{"compound": "Mo2IrNiGe2", "space_group": "P-4m2", "method": "MACE-MPA-0 (machine-learned potential)", "remark": "doubtful: the cell is unstable against strain in DFT", "isotropic shear modulus μ (Hill approximation) [GPa]": 27.92, "E_VRH [GPa]": 80.16, "elastic stiffness c11 [GPa]": 225.4, "elastic stiffness c12 [GPa]": 223.5, "elastic stiffness c13 [GPa]": 178.5, "elastic stiffness c33 [GPa]": 255.4}
{"compound": "V5W3Sn", "space_group": "Imm2", "method": "PET-OMAD-S (machine-learned potential)", "isotropic shear modulus μ (Hill approximation) [GPa]": 62.92, "E_VRH [GPa]": 170.6, "highest Γ-point phonon frequency of the simulation cell [cm^-1]": 325.4, "mixing enthalpy with respect to I4/mmm V₈Sn and I4/mmm W₈Sn [meV atom⁻¹]": -26.24, "Poisson's ratio (Voigt–Reuss–Hill average)": 0.356, "polycrystalline longitudinal sound velocity [km s⁻¹]": 4.928}
{"compound": "Mn₃PtS₈", "space_group": "R3̄m, #166", "method": "rVV10", "isotropic shear modulus μ (Hill approximation) [GPa]": 19.24, "E_VRH [GPa]": 49.77, "elastic stiffness c11 [GPa]": 126.8, "elastic stiffness c12 [GPa]": 32.24, "elastic stiffness c13 [GPa]": 16.20, "elastic stiffness c33 [GPa]": 39.82}
{"compound": "AsCaLi", "space_group": "P4/nmm, #129", "method": "MACE-MPA-0+D3(BJ) (machine-learned potential)", "isotropic shear modulus μ (Hill approximation) [GPa]": 34.84, "E_VRH [GPa]": 84.35, "elastic stiffness c11 [GPa]": 104.4, "elastic stiffness c12 [GPa]": 20.87, "elastic stiffness c13 [GPa]": 30.54, "elastic stiffness c33 [GPa]": 69.19}
{"compound": "Cu₄Mg₅Pd", "space_group": "P4/mmm, #123", "method": "PET-OMat-S (machine-learned potential)", "isotropic shear modulus μ (Hill approximation) [GPa]": 32.46, "E_VRH [GPa]": 84.54, "elastic stiffness c11 [GPa]": 88.51, "elastic stiffness c12 [GPa]": 63.04, "elastic stiffness c13 [GPa]": 61.81, "elastic stiffness c33 [GPa]": 90.91}
{"compound": "MoCS", "space_group": "Cmc21", "method": "PET-OMat-S (machine-learned potential)", "isotropic shear modulus μ (Hill approximation) [GPa]": 133.6, "E_VRH [GPa]": 332.6, "Poisson's ratio (Voigt–Reuss–Hill average)": 0.245, "polycrystalline longitudinal sound velocity [km s⁻¹]": 7.774, "transverse elastic wave velocity in the polycrystal [km s⁻¹]": 4.518, "ΘD (elastic) [K]": 654.7}
{"compound": "IrPt₂Sn₄", "space_group": "R3̄m, #166", "method": "PET-OMat-S (machine-learned potential)", "isotropic shear modulus μ (Hill approximation) [GPa]": 36.49, "E_VRH [GPa]": 98.86, "elastic stiffness c11 [GPa]": 151.2, "elastic stiffness c12 [GPa]": 103.1, "elastic stiffness c13 [GPa]": 78.06, "elastic stiffness c33 [GPa]": 201.2}
{"compound": "Ag₃Ba₂Ga₆Hg", "space_group": "P6̄m2, #187", "method": "PET-MAD-S 1.6 (machine-learned potential)", "isotropic shear modulus μ (Hill approximation) [GPa]": 21.28, "E_VRH [GPa]": 56.51, "highest Γ-point phonon frequency of the simulation cell [cm^-1]": 179.1, "mixing enthalpy with respect to P6/mmm BaAg₂Ga₃ and P6/mmm BaHg₂Ga₃ [meV atom⁻¹]": 0.556, "Poisson's ratio (Voigt–Reuss–Hill average)": 0.328, "polycrystalline longitudinal sound velocity [km s⁻¹]": 3.311}
{"compound": "Al₃CoCu₂", "space_group": "P3m1, #156", "method": "EAM (force field)", "remark": "doubtful: it relaxed to a cell whose proportions differ from the given one's by over 8%", "isotropic shear modulus μ (Hill approximation) [GPa]": 31.40, "E_VRH [GPa]": 84.48, "elastic stiffness c11 [GPa]": 140.1, "elastic stiffness c12 [GPa]": 67.42, "elastic stiffness c13 [GPa]": 62.10, "elastic stiffness c33 [GPa]": 156.5}
{"compound": "Al₂HgSe₂Te₂", "space_group": "P1, #1", "method": "PBEsol", "isotropic shear modulus μ (Hill approximation) [GPa]": 18.06, "E_VRH [GPa]": 45.73, "highest Γ-point phonon frequency of the simulation cell [cm^-1]": 358.2, "Poisson's ratio (Voigt–Reuss–Hill average)": 0.266, "polycrystalline longitudinal sound velocity [km s⁻¹]": 3.195, "transverse elastic wave velocity in the polycrystal [km s⁻¹]": 1.804}
{"compound": "B₈FeMn", "space_group": "P2/m, #10", "method": "SevenNet-0 (machine-learned potential)", "isotropic shear modulus μ (Hill approximation) [GPa]": 93.73, "E_VRH [GPa]": 248.7, "highest Γ-point phonon frequency of the simulation cell [cm^-1]": 973.7, "mixing enthalpy with respect to Pnnm MnB₄ and Pnnm FeB₄ [meV atom⁻¹]": -6.461, "Poisson's ratio (Voigt–Reuss–Hill average)": 0.327, "polycrystalline longitudinal sound velocity [km s⁻¹]": 8.952}
{"compound": "As₂In₂ORb₂", "space_group": "C2/m, #12", "method": "r2SCAN", "isotropic shear modulus μ (Hill approximation) [GPa]": 18.64, "E_VRH [GPa]": 46.14, "Poisson's ratio (Voigt–Reuss–Hill average)": 0.238, "polycrystalline longitudinal sound velocity [km s⁻¹]": 3.348, "transverse elastic wave velocity in the polycrystal [km s⁻¹]": 1.964, "ΘD (elastic) [K]": 214.0}
{"compound": "Al₂TiV", "space_group": "I4/mmm, #139", "method": "PET-OMat-S (machine-learned potential)", "isotropic shear modulus μ (Hill approximation) [GPa]": 68.07, "E_VRH [GPa]": 176.6, "elastic stiffness c11 [GPa]": 192.3, "elastic stiffness c12 [GPa]": 147.5, "elastic stiffness c13 [GPa]": 113.9, "elastic stiffness c33 [GPa]": 178.7}
{"compound": "CoFe₁₀Pd", "space_group": "C2/m, #12", "method": "MACE-MPA-0 (machine-learned potential)", "isotropic shear modulus μ (Hill approximation) [GPa]": 86.63, "E_VRH [GPa]": 226.1, "highest Γ-point phonon frequency of the simulation cell [cm^-1]": 282.8, "mixing enthalpy with respect to Cmmm Fe₅Co and Cmmm Fe₅Pd [meV atom⁻¹]": 15.06, "Poisson's ratio (Voigt–Reuss–Hill average)": 0.305, "polycrystalline longitudinal sound velocity [km s⁻¹]": 6.134}
{"compound": "Rb₂Se₂Te", "space_group": "Cmc2₁, #36", "method": "PET-OMat-S (machine-learned potential)", "isotropic shear modulus μ (Hill approximation) [GPa]": 7.45, "E_VRH [GPa]": 18.97, "Poisson's ratio (Voigt–Reuss–Hill average)": 0.273, "polycrystalline longitudinal sound velocity [km s⁻¹]": 2.420, "transverse elastic wave velocity in the polycrystal [km s⁻¹]": 1.353, "ΘD (elastic) [K]": 134.3}
{"compound": "caesium manganese bromide", "space_group": "P6₃/mmc, #194", "method": "PBEsol", "remark": "not the ground state", "isotropic shear modulus μ (Hill approximation) [GPa]": 6.00, "E_VRH [GPa]": 15.88, "elastic stiffness c11 [GPa]": 26.95, "elastic stiffness c12 [GPa]": 9.33, "elastic stiffness c13 [GPa]": 5.74, "elastic stiffness c33 [GPa]": 39.78, "expt.": "C33 = 39.3 GPa (single crystal, 298 K, ultrasonic phase comparison)"}
{"compound": "cadmium metastannate", "space_group": "P2₁/m, #11", "method": "MACE-MPA-0 (machine-learned potential)", "isotropic shear modulus μ (Hill approximation) [GPa]": 27.65, "E_VRH [GPa]": 75.67, "Poisson's ratio (Voigt–Reuss–Hill average)": 0.368, "polycrystalline longitudinal sound velocity [km s⁻¹]": 4.729, "transverse elastic wave velocity in the polycrystal [km s⁻¹]": 2.159, "ΘD (elastic) [K]": 289.8, "expt.": "CdSnO3 (perovskite structure, Pnma): longitudinal speed of sound = 6.33 km/s (polycrystal), transverse speed of sound = 3.38 km/s (polycrystal)"}
{"compound": "Al₂Ga₅InN₂P₆", "space_group": "Cm, #8", "method": "PET-OMAD-S (machine-learned potential)", "isotropic shear modulus μ (Hill approximation) [GPa]": 41.64, "E_VRH [GPa]": 107.9, "highest Γ-point phonon frequency of the simulation cell [cm^-1]": 579.1, "mixing enthalpy with respect to R3m Ga₃AlNP₃ and R3m In₃AlNP₃ [meV atom⁻¹]": 22.43, "Poisson's ratio (Voigt–Reuss–Hill average)": 0.296, "HV (empirical estimate) [GPa]": 6.287}
{"compound": "chalcopyrite CdSb₂Si", "method": "PET-OMat-S+D3(BJ) (machine-learned potential)", "isotropic shear modulus μ (Hill approximation) [GPa]": 19.98, "E_VRH [GPa]": 52.74, "elastic stiffness c11 [GPa]": 69.84, "elastic stiffness c12 [GPa]": 42.48, "elastic stiffness c13 [GPa]": 38.92, "elastic stiffness c33 [GPa]": 60.81}
{"compound": "AsB₃NP", "space_group": "Cm, #8", "method": "PET-MAD-S 1.6 (machine-learned potential)", "isotropic shear modulus μ (Hill approximation) [GPa]": 119.4, "E_VRH [GPa]": 291.2, "Poisson's ratio (Voigt–Reuss–Hill average)": 0.219, "polycrystalline longitudinal sound velocity [km s⁻¹]": 9.275, "transverse elastic wave velocity in the polycrystal [km s⁻¹]": 5.561, "ΘD (elastic) [K]": 825.6}
{"compound": "Al₄Co₄RuSi", "space_group": "Amm2, #38", "method": "PET-OMat-S (machine-learned potential)", "isotropic shear modulus μ (Hill approximation) [GPa]": 107.2, "E_VRH [GPa]": 270.2, "highest Γ-point phonon frequency of the simulation cell [cm^-1]": 422.2, "mixing enthalpy with respect to Cmmm RuCo₄Al₅ and Cmmm RuCo₄Si₅ [meV atom⁻¹]": -37.23, "Poisson's ratio (Voigt–Reuss–Hill average)": 0.260, "polycrystalline longitudinal sound velocity [km s⁻¹]": 7.059}
{"compound": "Na₂S₄SbSc", "space_group": "P2/m, #10", "method": "PET-OMat-S+D3(BJ) (machine-learned potential)", "isotropic shear modulus μ (Hill approximation) [GPa]": 36.79, "E_VRH [GPa]": 89.35, "highest Γ-point phonon frequency of the simulation cell [cm^-1]": 303.8, "Poisson's ratio (Voigt–Reuss–Hill average)": 0.214, "polycrystalline longitudinal sound velocity [km s⁻¹]": 5.449, "transverse elastic wave velocity in the polycrystal [km s⁻¹]": 3.286}
{"compound": "BGeNaO₄", "space_group": "I4̄, #82", "method": "PBEsol", "isotropic shear modulus μ (Hill approximation) [GPa]": 47.41, "E_VRH [GPa]": 121.2, "elastic stiffness c11 [GPa]": 173.3, "elastic stiffness c12 [GPa]": 45.81, "elastic stiffness c13 [GPa]": 64.42}
{"compound": "Ni₂PdPtSi₂", "space_group": "P4mm, #99", "method": "PET-OMat-S (machine-learned potential)", "isotropic shear modulus μ (Hill approximation) [GPa]": 63.16, "E_VRH [GPa]": 171.0, "elastic stiffness c11 [GPa]": 236.6, "elastic stiffness c12 [GPa]": 172.3, "elastic stiffness c13 [GPa]": 150.7, "elastic stiffness c33 [GPa]": 344.6}